Calculated properties

DFT-PBEsol predicts that NiAuSnSb (P3m1) has a single-crystal elastic constant C13 of 76.76 GPa, a single-crystal elastic constant C33 of 184.0 GPa, a single-crystal elastic constant C44 of 40.08 GPa, a ν<sub>VRH</sub> of 0.343, a longitudinal wave velocity of the polycrystalline aggregate of 3.888 km/s and a speed of sound (shear waves, polycrystal) of 1.901 km/s.
DFT-PBEsol gives MgLu2TiO6 (R-3) a single-crystal elastic constant C13 of 47.26 GPa, a single-crystal elastic constant C33 of 175.7 GPa, a single-crystal elastic constant C44 of 66.84 GPa, a ν<sub>VRH</sub> of 0.244, a longitudinal wave velocity of the polycrystalline aggregate of 5.456 km/s and a speed of sound (shear waves, polycrystal) of 3.175 km/s.
DFT-PBEsol gives GaAlB<sub>2</sub>N<sub>4</sub> (P3m1, trigonal) a single-crystal elastic constant C13 of 99.35 GPa, a single-crystal elastic constant C33 of 698.4 GPa, a single-crystal elastic constant C44 of 111.0 GPa, a ν<sub>VRH</sub> of 0.264 and a calculated Vickers hardness (empirical relation) of 21.33 GPa.
DFT-PBEsol predicts that LaRhCuZn (R3m, rhombohedral) has a single-crystal elastic constant C13 of 59.20 GPa, a single-crystal elastic constant C33 of 124.9 GPa, a single-crystal elastic constant C44 of 22.39 GPa, a ν<sub>VRH</sub> of 0.344, a longitudinal wave velocity of the polycrystalline aggregate of 3.906 km/s and a speed of sound (shear waves, polycrystal) of 1.907 km/s.
DFT-PBEsol predicts that MgHfZrAg (P4mm, tetragonal) has a single-crystal elastic constant C13 of 72.33 GPa, a single-crystal elastic constant C33 of 113.4 GPa, a single-crystal elastic constant C44 of 62.35 GPa, a ν<sub>VRH</sub> of 0.291, a longitudinal wave velocity of the polycrystalline aggregate of 4.079 km/s and a speed of sound (shear waves, polycrystal) of 2.214 km/s.
DFT-PBEsol predicts that TaRu2Ge (I4/mmm) has a single-crystal elastic constant C13 of 218.7 GPa, a single-crystal elastic constant C33 of 345.4 GPa, a single-crystal elastic constant C44 of 83.39 GPa, a ν<sub>VRH</sub> of 0.366, a longitudinal wave velocity of the polycrystalline aggregate of 5.305 km/s and a speed of sound (shear waves, polycrystal) of 2.440 km/s.
DFT-PBEsol predicts that Nb<sub>2</sub>CSb (R-3m, rhombohedral) has a single-crystal elastic constant C13 of 144.8 GPa, a single-crystal elastic constant C33 of 259.4 GPa, a single-crystal elastic constant C44 of 38.73 GPa, a ν<sub>VRH</sub> of 0.369, a longitudinal wave velocity of the polycrystalline aggregate of 5.410 km/s and a speed of sound (shear waves, polycrystal) of 2.464 km/s.
DFT-PBEsol predicts that Cs<sub>4</sub>BeP<sub>2</sub> (R-3m, rhombohedral) has a single-crystal elastic constant C13 of 6.18 GPa, a single-crystal elastic constant C33 of 35.89 GPa, a single-crystal elastic constant C44 of 5.35 GPa, a ν<sub>VRH</sub> of 0.296, a longitudinal wave velocity of the polycrystalline aggregate of 2.613 km/s and a speed of sound (shear waves, polycrystal) of 1.406 km/s.
DFT-PBEsol gives AgCuCdSiTe<sub>4</sub> (I-4, tetragonal) a single-crystal elastic constant C13 of 44.49 GPa, a single-crystal elastic constant C33 of 64.73 GPa, a single-crystal elastic constant C44 of 25.94 GPa and a ν<sub>VRH</sub> of 0.339.
DFT-PBEsol gives AgTlGeF<sub>6</sub> (P312, trigonal) a single-crystal elastic constant C13 of 17.09 GPa, a single-crystal elastic constant C33 of 22.17 GPa, a single-crystal elastic constant C44 of 9.16 GPa and a ν<sub>VRH</sub> of 0.396.
DFT-PBEsol predicts that MgTiIrPt (I-4m2, tetragonal) has a single-crystal elastic constant C13 of 156.2 GPa, a single-crystal elastic constant C33 of 281.0 GPa, a single-crystal elastic constant C44 of 109.2 GPa, a ν<sub>VRH</sub> of 0.297, a longitudinal wave velocity of the polycrystalline aggregate of 4.992 km/s and a speed of sound (shear waves, polycrystal) of 2.681 km/s.
DFT-PBEsol predicts that CrTiCN (P4mm, tetragonal) has a single-crystal elastic constant C13 of 122.9 GPa, a single-crystal elastic constant C33 of 589.8 GPa, a single-crystal elastic constant C44 of 132.9 GPa, a maximum site-projected spin moment of 1.881 μ_B, a ν<sub>VRH</sub> of 0.248 and a longitudinal wave velocity of the polycrystalline aggregate of 9.358 km/s.
DFT-PBEsol gives Ti<sub>2</sub>PdN (R-3m, rhombohedral) a single-crystal elastic constant C13 of 119.6 GPa, a single-crystal elastic constant C33 of 390.1 GPa, a single-crystal elastic constant C44 of 62.17 GPa, a ν<sub>VRH</sub> of 0.314, a longitudinal wave velocity of the polycrystalline aggregate of 6.642 km/s and a speed of sound (shear waves, polycrystal) of 3.462 km/s.
DFT-PBEsol predicts that YTaN<sub>2</sub> (R-3m, rhombohedral) has a single-crystal elastic constant C13 of 179.9 GPa, a single-crystal elastic constant C33 of 431.2 GPa, a single-crystal elastic constant C44 of 191.0 GPa, a ν<sub>VRH</sub> of 0.254, a longitudinal wave velocity of the polycrystalline aggregate of 6.647 km/s and a speed of sound (shear waves, polycrystal) of 3.815 km/s.
DFT-PBEsol predicts that PdNi<sub>4</sub>Cu<sub>4</sub> (I4/mmm, tetragonal) has a single-crystal elastic constant C13 of 168.7 GPa, a single-crystal elastic constant C33 of 251.9 GPa, a single-crystal elastic constant C44 of 111.7 GPa, a maximum site-projected spin moment of 0.310 μ_B, a ν<sub>VRH</sub> of 0.333 and a longitudinal wave velocity of the polycrystalline aggregate of 5.494 km/s.
DFT-PBEsol gives Co<sub>3</sub>Ga<sub>2</sub> (P4/mmm, tetragonal) a single-crystal elastic constant C13 of 183.7 GPa, a single-crystal elastic constant C33 of 236.4 GPa, a single-crystal elastic constant C44 of 134.9 GPa, a maximum site-projected spin moment of 1.816 μ_B, a ν<sub>VRH</sub> of 0.328 and a longitudinal wave velocity of the polycrystalline aggregate of 5.749 km/s.
DFT-PBEsol predicts that VCo2Ge (I4/mmm) has a single-crystal elastic constant C13 of 211.3 GPa, a single-crystal elastic constant C33 of 249.6 GPa, a single-crystal elastic constant C44 of 128.7 GPa, a maximum site-projected spin moment of 1.010 μ_B, a ν<sub>VRH</sub> of 0.372 and a longitudinal wave velocity of the polycrystalline aggregate of 5.931 km/s.
DFT-PBEsol predicts that MoPtPdNi (P4mm, tetragonal) has a single-crystal elastic constant C13 of 211.2 GPa, a single-crystal elastic constant C33 of 314.0 GPa, a single-crystal elastic constant C44 of 129.9 GPa, a ν<sub>VRH</sub> of 0.327, a longitudinal wave velocity of the polycrystalline aggregate of 5.251 km/s and a speed of sound (shear waves, polycrystal) of 2.663 km/s.
DFT-PBEsol predicts that Na<sub>2</sub>Li<sub>2</sub>PbSb<sub>2</sub> (R-3m, rhombohedral) has a single-crystal elastic constant C13 of 15.39 GPa, a single-crystal elastic constant C33 of 52.43 GPa, a single-crystal elastic constant C44 of 17.92 GPa, a ν<sub>VRH</sub> of 0.223, a longitudinal wave velocity of the polycrystalline aggregate of 3.399 km/s and a speed of sound (shear waves, polycrystal) of 2.029 km/s.
DFT-PBEsol gives MnFe2ZnN (P4/mmm) a single-crystal elastic constant C13 of 133.6 GPa, a single-crystal elastic constant C33 of 479.5 GPa, a single-crystal elastic constant C44 of 108.1 GPa, a maximum site-projected spin moment of 1.315 μ_B, a ν<sub>VRH</sub> of 0.279 and a longitudinal wave velocity of the polycrystalline aggregate of 6.953 km/s.
DFT-PBEsol predicts that ScTa4Fe5 (P4/mmm) has a single-crystal elastic constant C13 of 142.9 GPa, a single-crystal elastic constant C33 of 320.1 GPa, a single-crystal elastic constant C44 of 68.94 GPa, a maximum site-projected spin moment of 1.130 μ_B, a ν<sub>VRH</sub> of 0.330 and a longitudinal wave velocity of the polycrystalline aggregate of 5.014 km/s.
DFT-PBEsol predicts that BaZnSe<sub>2</sub> (P4<sub>2</sub>/m, tetragonal) has a single-crystal elastic constant C13 of 21.57 GPa, a single-crystal elastic constant C33 of 54.80 GPa, a single-crystal elastic constant C44 of 16.63 GPa, a ν<sub>VRH</sub> of 0.291, a longitudinal wave velocity of the polycrystalline aggregate of 3.154 km/s and a speed of sound (shear waves, polycrystal) of 1.713 km/s.
DFT-PBEsol predicts that TiIn<sub>3</sub> (I4/mmm, tetragonal) has a single-crystal elastic constant C13 of 47.22 GPa, a single-crystal elastic constant C33 of 143.9 GPa, a single-crystal elastic constant C44 of 45.57 GPa, a ν<sub>VRH</sub> of 0.264, a longitudinal wave velocity of the polycrystalline aggregate of 4.312 km/s and a speed of sound (shear waves, polycrystal) of 2.443 km/s.
DFT-PBEsol predicts that Ir<sub>2</sub>CoNi (I4/mmm, tetragonal) has a single-crystal elastic constant C13 of 228.7 GPa, a single-crystal elastic constant C33 of 402.1 GPa, a single-crystal elastic constant C44 of 216.7 GPa, a maximum site-projected spin moment of 0.713 μ_B and a ν<sub>VRH</sub> of 0.271.
DFT-PBEsol predicts that MnPt7Ge2 (I4/mmm) has a single-crystal elastic constant C13 of 192.5 GPa, a single-crystal elastic constant C33 of 235.6 GPa, a single-crystal elastic constant C44 of 75.35 GPa, a maximum site-projected spin moment of 3.842 μ_B, a ν<sub>VRH</sub> of 0.369 and a longitudinal wave velocity of the polycrystalline aggregate of 4.245 km/s.
rVV10 gives Mg<sub>2</sub>Al<sub>2</sub>S<sub>3</sub>Te<sub>2</sub> (P-3m1, trigonal) a single-crystal elastic constant C13 of 14.22 GPa, a single-crystal elastic constant C33 of 57.92 GPa, a single-crystal elastic constant C44 of 12.78 GPa and a ν<sub>VRH</sub> of 0.271.
DFT-PBEsol gives MnFeSi (P-62m, hexagonal) a single-crystal elastic constant C13 of 170.6 GPa, a single-crystal elastic constant C33 of 194.4 GPa, a single-crystal elastic constant C44 of 135.2 GPa, a maximum site-projected spin moment of 2.623 μ_B, a ν<sub>VRH</sub> of 0.314 and a longitudinal wave velocity of the polycrystalline aggregate of 6.735 km/s.
DFT-PBEsol gives Mn<sub>3</sub>Co<sub>5</sub>Ni<sub>2</sub> (P4mm, tetragonal) (remark: not the ground state) a single-crystal elastic constant C13 of 194.3 GPa, a single-crystal elastic constant C33 of 377.1 GPa, a single-crystal elastic constant C44 of 187.8 GPa, a maximum site-projected spin moment of 1.690 μ_B and a ν<sub>VRH</sub> of 0.266.
DFT-PBEsol gives Fe<sub>2</sub>Co<sub>3</sub>Ge (P-3m1, trigonal) a single-crystal elastic constant C13 of 122.6 GPa, a single-crystal elastic constant C33 of 388.5 GPa, a single-crystal elastic constant C44 of 75.95 GPa, a maximum site-projected spin moment of 2.796 μ_B, a ν<sub>VRH</sub> of 0.317 and a longitudinal wave velocity of the polycrystalline aggregate of 6.073 km/s.
DFT-PBEsol predicts that Fe4Ge (I4/m) has a single-crystal elastic constant C13 of 175.4 GPa, a single-crystal elastic constant C33 of 246.3 GPa, a single-crystal elastic constant C44 of 136.2 GPa, a maximum site-projected spin moment of 2.104 μ_B, a ν<sub>VRH</sub> of 0.324 and a longitudinal wave velocity of the polycrystalline aggregate of 5.949 km/s.
DFT-PBEsol predicts that SrCaPtAl (R3m, rhombohedral) has a single-crystal elastic constant C13 of 16.72 GPa, a single-crystal elastic constant C33 of 25.59 GPa, a single-crystal elastic constant C44 of 6.87 GPa, a ν<sub>VRH</sub> of 0.373, a longitudinal wave velocity of the polycrystalline aggregate of 2.860 km/s and a speed of sound (shear waves, polycrystal) of 1.287 km/s.
DFT-PBEsol gives NaYTl<sub>2</sub>Cl<sub>6</sub> (R-3, rhombohedral) a single-crystal elastic constant C13 of 11.77 GPa, a single-crystal elastic constant C33 of 18.58 GPa, a single-crystal elastic constant C44 of 6.89 GPa, a ν<sub>VRH</sub> of 0.344, a longitudinal wave velocity of the polycrystalline aggregate of 2.397 km/s and a speed of sound (shear waves, polycrystal) of 1.168 km/s.